Calculations on SrZrBi2 in R-3m with r2SCAN+rVV10 yield a field gradient Vzz (Sr) of -0.04 ×10²¹ V/m², a field gradient's asymmetry (Sr) of 0.00, a quadrupole coupling size (Sr) of 0.330 MHz, a highest NQR line (Sr) of 0.055 MHz, a field gradient Vzz (Zr) of -2.68 ×10²¹ V/m² and a field gradient's asymmetry (Zr) of 0.00. Calculations on orthorhombic BaSr4U3O14 in Cmce with DFT (r2SCAN) yield a field gradient Vzz (Ba) of 11.3 ×10²¹ V/m², a field gradient's asymmetry (Ba) of 0.33, a quadrupole coupling size (Ba) of 64.5 MHz and a highest NQR line (Ba) of 32.8 MHz. With DFT (r2SCAN), we obtain for tetragonal UMn4P2 in P42/mnm a field gradient Vzz (Mn) of -1.78 ×10²¹ V/m², a field gradient's asymmetry (Mn) of 0.71, a quadrupole coupling size (Mn) of 14.2 MHz, a highest NQR line (Mn) of 3.95 MHz, a field gradient Vzz (P) of 0.78 ×10²¹ V/m² and a field gradient's asymmetry (P) of 0.38. With r2SCAN+rVV10, we obtain for monoclinic K2InP2S7 in C2/m a field gradient Vzz (K) of 0.46 ×10²¹ V/m², a field gradient's asymmetry (K) of 0.74, a quadrupole coupling size (K) of 0.669 MHz, a highest NQR line (K) of 0.364 MHz, a field gradient Vzz (In) of -6.78 ×10²¹ V/m² and a field gradient's asymmetry (In) of 0.36. Calculations on triclinic C12H24Ca2CoN6O24 in P-1 with r2SCAN+U+rVV10 yield a field gradient Vzz (Ca) of 1.71 ×10²¹ V/m², a field gradient's asymmetry (Ca) of 0.65, a quadrupole coupling size (Ca) of 1.68 MHz, a highest NQR line (Ca) of 0.345 MHz, a field gradient Vzz (Co) of -16.9 ×10²¹ V/m² and a field gradient's asymmetry (Co) of 0.18. With DFT (r2SCAN), we obtain for tetragonal YSc2CBi in P4/mmm a field gradient Vzz (C) of 0.19 ×10²¹ V/m², a field gradient's asymmetry (C) of 0.00, a field gradient Vzz (Bi) of 22.3 ×10²¹ V/m², a field gradient's asymmetry (Bi) of 0.00, a quadrupole coupling size (Bi) of 228 MHz and a highest NQR line (Bi) of 38.0 MHz. Calculations on rhombohedral SrCu4As2 in R-3m with DFT (r2SCAN) yield a field gradient Vzz (Sr) of -2.55 ×10²¹ V/m², a field gradient's asymmetry (Sr) of 0.00, a quadrupole coupling size (Sr) of 18.8 MHz, a highest NQR line (Sr) of 3.13 MHz, a field gradient Vzz (As) of 0.10 ×10²¹ V/m² and a field gradient's asymmetry (As) of 0.00. Calculations on tetragonal CrSnAsO6 in P42nm with r2SCAN+U yield a field gradient Vzz (Cr) of 1.07 ×10²¹ V/m², a field gradient's asymmetry (Cr) of 0.27, a quadrupole coupling size (Cr) of 3.87 MHz, a highest NQR line (Cr) of 1.96 MHz, a field gradient Vzz (Sn) of -4.63 ×10²¹ V/m² and a field gradient's asymmetry (Sn) of 0.71.